Calculated properties

RbTlIn2ICl3 [Pm] by HSE → volume 39.0 Å³/atom
Y5Ge2O12 [C2/m], Ti substituting for Y (site 2 of 3), 1 in 10 by HSE → density of states within about 0.4 eV of the Fermi level 0.227 states/eV per atom, spin polarisation near the Fermi level -42.47 %, net spin moment of the cell 1 μB, largest spin moment on one atom 0.173 μB
Ti$_{6}$Al$_{2}$P [P-62m, #189] by optB86b-vdW → density of states within about 0.4 eV of the Fermi level 0.978 states/eV per atom
SrIn2SnO6 [R3] by TM → theoretical widest gap near the Fermi level 1.582 eV, theoretical gap between filled and empty levels 1.582 eV
Pt5Se6Te4 [P-3m1], In substituting for Pt (next to 3 Se and 3 Te), 1 in 20 by rVV10 → density of states within about 0.4 eV of the Fermi level 0.358 states/eV per atom
Ti3Te [Pm-3m], (111) surface, 11.8 Å film by LDA → work function 3.69 eV
Bi3Te2S [P-3m1], Cl substituting for Te (6-fold site), 1 in 12 by GAM (remark: doubtful: it includes the strain energy of another functional's geometry) → substitution energy -1.10 eV
YPtP [P-6m2, #187], (11-20) surface, t$_{film}$ = 12.2 Å by v2-sregTM → work function 4.09 eV